PBEsol run on Al-substituting Sn at the [001] symmetric tilt Σ5 (310) grain boundary in CsCl-type IrAl, 0.85 nm² per solute atom (remark: not checked against measurements) finished: Rice-Wang change in the work of separation per solute atom (negative if embrittling) (solute at its most stable site on either fracture surface) = -1.16 eV
HSE06 ΔSCF on r²SCAN+rVV10 geometries run on SiO2 (amorphous, 4.1 surface F per nm²), C atom (bonded to 2 N, and to Si of the surface) of intact adsorbed 1,3-dimethylimidazol-2-ylidene, at a coverage of 0.69/nm² (remark: its lab check passed, but had no case like this; one small patch, and a learned potential made the glass; the surface is metastable, as it has a lower form) finished: core-level C 1s binding energy (from the vacuum level of the adsorbate-free surface, calibrated to one measured line) = 292.45 eV
PBEsol ΔSCF on r²SCAN+rVV10 geometries run on wurtzite ZnO(10-10) face after fluorination to 11.9 F atoms per nm², surface Zn atom (bonded to F and 2 O, and to Cl of the adsorbate; 1.0 Å below the adsorbate-free surface's top heavy atom) beside reacted SiCl4 (split into Cl3Si (on O) and Cl (on Zn)), at a coverage of 0.75/nm² (remark: its lab check passed, but had no case like this; the surface is metastable, as it has a lower form; other products may be lower) finished: core-level Zn 2p3/2 binding-energy shift (relative to the substrate's own line) = 0.60 eV
r2SCAN run on CaO (Fm-3m, no. 225), tensile axis ∥ [111], all other σij = 0 (remark: on a k-mesh that may miss the band edges; past the first instability in r2SCAN) finished: calculated band gap (at 50% tensile strain) = 0.00 eV
r²SCAN+rVV10//rev-vdW-DF2 run on surface step Ta(CH3)3Cl2* + H* → Ta(CH3)2Cl2* + CH4* on the Si-terminated TaSi2(10-12) surface carrying 13.8 preadsorbed H per nm², slab area 1.53 × 10⁻¹⁴ cm² per cell (remark: the same calculation in rev-vdW-DF2 missed its lab check on clean surfaces' barriers; the surface itself rearranges; the layer rearranges into a higher form than its reference, and a lower one may exist; it binds differently on the clean surface) finished: energy of the transition state less that on the clean surface, both relative to the gas = 1.21 eV
ωB97M-V//r²SCAN+rVV10 run on hydroxylated α-Al2O3(0001) with 5.1 terminal OH and 5.1 bridging OH per nm², with O2 adsorbed, non-dissociative adsorption, θ = 0.73 nm⁻² (remark: not checked against measurements) finished: adsorption energy (negative if bound) = -0.10 eV
PBEsol run on single Au adatom at an A step (with a square microfacet) of Hf(0001) finished: distance to the nearest Hf atom (at the step's foot) = 2.75 Å, magnitude of its Hirshfeld spin moment (at the step's foot) = 0.00 μB
r²SCAN on HSE06 geometries run on c-BN, sulfur–vacancy defect pair (S_N–V_B), charge -1, spin 1/2, about C3v symmetry, nucleus: S with 3 B at 1.84 Å, part of the defect and with the most spin finished: quadrupole coupling eQVzz/h of ³³S = -5.90 MHz, net spin on the atom (in its Voronoi cell) = 0.311 electrons
LAK on r²SCAN geometries run on indium gallium oxide (amorphous, 2 In per 1 Ga), O atom (bonded to 3 In at 2.07 to 2.09 Å), no defects, quench #6 (remark: such values missed their lab check; a learned potential made the glass) finished: quadrupole coupling C_Q of ¹⁷O = 4.08 MHz
r²SCAN on r²SCAN+rVV10 geometries run on aminated m-HfO2(001) (3.8 μ-NH2 nm⁻², 3.8 μ-OH nm⁻²), surface O atom (bonded to 2 Hf, and to C of the adsorbate; accepting an H bond from O; 0.3 Å below the adsorbate-free surface's top heavy atom) beside intact adsorbed CO2, at a coverage of 0.95/nm² (remark: the surface is metastable, as it has a lower form; at best metastable, as a reacted form is lower) finished: Bader charge of O (ground state) = -1.24 e, Bader charge of O (with the core hole, counting its charge) = -0.75 e
harmonic transition-state theory on rev-vdW-DF2 run on the reaction (Cp)* → cyclo[CCHCHCHCH]* + H* on Ir(100) (remark: this method missed its lab check on barriers) finished: log10 of the forward rate constant in s⁻¹ (200 °C) = 1.0, log10 of the forward rate constant in s⁻¹ (300 °C) = 3.2, log10 of the forward rate constant in s⁻¹ (400 °C) = 4.8, log10 of the backward rate constant in s⁻¹ (300 °C, per site at unit coverages) = 7.0
HSE06 band edges on the r²SCAN+rVV10 line-up run on RuAl(110)/Pca2_1-Hf0.5Zr0.5O2(001)/RuAl(110) heterostructure under short-circuit boundary conditions, 8 cation planes thick, ordered alloy, CsCl-type RuAl strained to fit the film, abrupt single-domain model, polarization counted from cubic fluorite, with 1/2 O removed for each outermost cation at its top interface, polarized away from the top interface (remark: this method missed its lab check) finished: electron barrier (interface that the polarization points away from) = 1.85 eV, electron barrier (interface that the polarization points toward) = 2.20 eV, hole barrier (interface that the polarization points away from) = 3.94 eV, hole barrier (interface that the polarization points toward) = 3.58 eV
LAK on r²SCAN geometries run on non-crystalline In–Ga–Zn oxide with [In]:[Ga]:[Zn] = 3:2:1, O atom (bonded to 1 In, 2 Ga and 1 Zn at 1.86 to 2.32 Å), no defects, quench #5 (remark: such values missed their lab check; a learned potential made the glass) finished: quadrupole coupling C_Q of ¹⁷O = -3.10 MHz
detailed balance with unit sticking on optB88-vdW//rev-vdW-DF2 run on CH3CH(CH3)NCHCHNC(CH2)CH3 on the Ni/Si-terminated NiSi(010) surface (b < a < c setting) (remark: the same calculation in rev-vdW-DF2 missed its lab check on binding energies) finished: log10 of the desorption rate constant in s⁻¹ (200 °C) = -22.2, log10 of the desorption rate constant in s⁻¹ (300 °C) = -14.6, log10 of the desorption rate constant in s⁻¹ (400 °C) = -9.3
r²SCAN on HSE06 geometries run on zinc-blende InP, gold substituting for indium (Au_In), charge +1, spin 3/2, about Td symmetry, nucleus: Au with 4 P at 2.45 to 2.46 Å, part of the defect and with the most spin (remark: the ground state is unsure) finished: net spin on the atom (in its Voronoi cell) = 0.436 electrons
harmonic transition-state theory on RPBE//rev-vdW-DF2 run on the reaction AlH(CH3)2* → AlH(CH3)* + CH3* on Al-terminated γ-TiAl(110) precovered with 17.5 Al per nm², 1.37 nm² cell (remark: the barrier may be far too high, as the top wasn't joined to the reactant; no saddle, as the path falls straight to the products) finished: log10 of the backward rate constant in s⁻¹ (300 °C, per site at unit coverages) = 7.4, log10 of the reaction probability per collision from the gas (300 °C) = -2.5